First-principles data

formula  system  theory  remark  relative energy (same capacitor with a polar film = 0) [meV per formula unit]
shorted MIM capacitor with a monoclinic (P21/c) HfO₂(001) dielectric and Pt(110) electrodes  8 cation planes, film clamped to the polar phase's lattice, twofold axis a along the polar phase's long axis, fcc Pt strained to the film, abrupt single-domain model  PBEsol with a finer k-mesh on r2SCAN+rVV10 geometries  not checked against measurements; the electrode is strained by up to 6.2%; an electrode reconstructed; an electrode reconstructed in the reference capacitor  -42